First-principles data

Crystal & Symmetry & Case & Method & Remark & Result \\
\hline
oxygen vacancy (V_O) in low-density amorphous InGaZnO₄ (ρ = 5.53 g/cm³) & - & averaged over sites & DD-PBE0 & a learned potential made the glass; not checked against measurements; in r2SCAN it would probably ionise first at most sites; a larger cell would probably lower r2SCAN's barrier at most sites & lowest single-hop barrier (charge 0, the vacancy moves) 1.94 eV \\
gas-phase reaction Hf(MeCp)2(CH3)2 + cyclo[NHSiH2NHSiH2] → Hf(cyclo[NSiH2NHSiH2])(MeCp)2(CH3) + CH4 & - & second reactant: a molecular model of a silazane ring of two Si; surface modeled: silicon nitride & transition-state theory with Eckart tunneling on ωB97M-V//ωB97X-D3(BJ) & not checked against measurements; a structure keeps a stray imaginary mode & log10 of the rate constant in cm³ molecule⁻¹ s⁻¹ (100 °C, high-pressure limit) -23.7; log10 of the rate constant in cm³ molecule⁻¹ s⁻¹ (200 °C, high-pressure limit) -22.3; log10 of the rate constant in cm³ molecule⁻¹ s⁻¹ (300 °C, high-pressure limit) -21.4; log10 of the rate constant in cm³ molecule⁻¹ s⁻¹ (400 °C, high-pressure limit) -20.7 \\
the aqueous cleavage of the Ti-N bond of Ti(OH)3-NH2 (a cluster model of the oxidised surface of a nitride of Ti) by HF2⁻ & - & 3 further explicit waters, etchant at 1 mol/L, a path on which the metal first binds the new group & ωB97M-V/C-PCM//B3LYP-D4 & this method missed its lab check; includes the metal's uptake of water; the metal may hold too few waters & Gibbs energy of the product complex relative to the separated reactants (25 °C) -51.7 kJ/mol \\
amorphous-phase Ga₂O₃ & - & Ga atom (bonded to 4 O; 3.80 Å from the defect) at an O vacancy holding one H (charge +1; as H on metal; the missing O was bonded to 3 Ga; nearest metals Ga at 1.7 Å, Ga at 2.0 Å, Ga at 2.0 Å, Ga at 2.9 Å and Ga at 3.1 Å) & r2SCAN & such values missed their lab check; a learned potential made the glass; the sign means little, as η is near 1 & quadrupole coupling C_Q of ⁷¹Ga -2.8 MHz; field-gradient asymmetry η 0.93 \\
aqueous cleavage of the Ge-Ge bond of GeH3-GeH3 (a cluster model of germanium) by HF2⁻ & - & 3 additional explicit water molecules, 1 M etchant, direct pathway without adduct formation & PBE0-D3(BJ)/SMD//B3LYP-D4 & this method missed its lab check; no saddle was found, so a constrained structure stands in for it & Gibbs energy of the first transition state relative to the separated reactants (Ge-F forms and Ge-Ge breaks, 25 °C) 151.0 kJ/mol \\
an extra N atom in amorphous Ta4N5 & - & mean over cells, no tunneling & r2SCAN + harmonic transition-state theory & not checked against measurements; the glass itself settled at a site, which makes this unsure; a most stable site has a host atom moved to another place, and a lower one may have been missed; an unconverged hop may be higher; exchange with the host's own atoms wasn't searched, and may be easier; for H in metallic glasses such barriers are mostly above the measured ones; a learned potential made the glass; may be off by several orders of magnitude & log10 of the diffusivity in m²/s (25 °C) -70.9; log10 of the diffusivity in m²/s (100 °C) -58.0; log10 of the diffusivity in m²/s (400 °C) -35.0 \\
diamond-cubic Ge & Fd3̄m & O at a substitutional site, q = -2, O relaxed off-site to a vacancy–interstitial-like geometry, no electron–phonon scattering, defect density 1e20 cm⁻³ & HSE06 (partly with r2SCAN force constants) + T-matrix and Boltzmann transport & the same calculation in r2SCAN missed its lab check on dopants that give free carriers; rough, as its electronic state depends on the k-points; rough, as an atom is too loosely held to be harmonic; rough, as it relaxed to another structure than r2SCAN's; that move may be an artifact of one k-point & lattice thermal conductivity at 300 K (free paths limited by boundaries to 20 nm) 5.56 W/(m K); lattice thermal conductivity at 300 K (free paths limited by boundaries to 100 nm) 8.93 W/(m K); lattice thermal conductivity at 300 K (free paths limited by boundaries to 1000 nm) 13.1 W/(m K) \\
the aqueous cleavage of the Si-N bond of Si(CH3)2(NH2)-NHSiH3 (a cluster model of SiCN) by HF2⁻ & - & 3 further explicit waters, etchant at 1 mol/L, associative path & ωB97M-V/SMD//B3LYP-D4 & this method missed its lab check & electronic energy of the product complex relative to the separated reactants -75.7 kJ/mol \\
initially clean Si(100)-p(2×2) with buckled dimers after adsorption of 13.5 Br atoms per nm² & - & removal of one surface atom as SiBr4(g), simulation cell with a 1.18 nm² cross-section parallel to the surface & HSE06//r2SCAN+rVV10 & not checked against measurements; a rebuilt layer, which a real surface needn't reach; an upper bound & removal energy (at the easiest site found, with any ligands taken from the surface) 0.39 eV \\
Ga-doped wurtzite AlN with Ga on 83.3% of cation sites & - & cell and ions relaxed to zero stress, single Ga₄₀Al₈N₄₈ SQS cell & r2SCAN+rVV10 & - & density 5.705 g/cm³; effective polar phonon frequency (perpendicular to c) 575 cm-1; effective polar phonon frequency (along c) 549 cm-1 \\
dissociative electron attachment to gas-phase TaH₂F yielding TaHF⁻ + H & - & - & CCSD(T)//ωB97X-D3(BJ) & not checked against measurements & thermochemical threshold energy at 0 K 2.09 eV \\
clean C54-TiSi₂(001) & - & C atom (bonded to H and 2 C; 3.0 Å above the adsorbate-free surface's top heavy atom) of intact adsorbed pyridine, 0.64 nm⁻² coverage & r2SCAN ΔSCF on r2SCAN+rVV10 geometries & its lab check passed, but had no case like this; the thin slab distorts; the surface is metastable, as it has a lower form & core-level C 1s binding energy (from the Fermi level, calibrated to one measured line) 284.35 eV \\